Formula, Symmetry, Case, Method, Remark, ⁹¹Zr isotropic hyperfine coupling constant [MHz]
HfZrO4, Pc, "C on O's site, polar orthorhombic phase, Hf and Zr in alternate (001) planes, charge +1, spin 1/2, on the O site with 2 Hf and 2 Zr at a mean 2.19 Å, about C1 symmetry, nucleus: Zr with 7 O at 2.04 to 2.27 Å, 4.52 Å from the atom with the most spin", PBEsol on HSE06 geometries, this charge is never the stable one; the isotropic part is numerically unsure by about 3 MHz; the isotropic part lacks core polarization, -8.22
m-ZrO2, -, "O-site Cl, charge 0, spin 1/2, on the O site with 3 Zr at a mean 2.09 Å, about C1 symmetry, nucleus: Zr with 6 O at 2.10 to 2.27 Å and 1 Cl at 2.44 Å, with the most spin", PBEsol on HSE06 geometries, "hardly checked against measurements for such a metal; much of the isotropic part may be the PAW potential's error; the isotropic part is numerically unsure by about 3 MHz; the orbital term is left out, and may be large; the isotropic part lacks core polarization", 35.4